Calculated properties

Formula  Symmetry  Case  Method  Energy relative to the unstrained cell [meV/atom]  Mean in-plane stress, positive in tension [GPa]
ordered Ta0.4Nb0.6N  P-6m2, hexagonal  under biaxial strain of -0.75% in the (0001) plane  GGA-PBE  2.911  -5.780